Computed values

HISS run on O2 interstitial in amorphous InGaZnO4 with a low mass density of 5.24 g cm⁻³, site beside a cavity, triplet O2 when q = 0, metal-bonded through only one O, O–Zn bond length 2.40 Å (remark: a learned potential made the glass; not checked against measurements, and a related check on crystals missed; one site in one model) finished: (0/2−) thermodynamic transition level below the conduction band edge = 0.72 eV, (0/1−) thermodynamic transition level below the conduction band edge = 1.03 eV, (1−/2−) thermodynamic transition level below the conduction band edge = 0.41 eV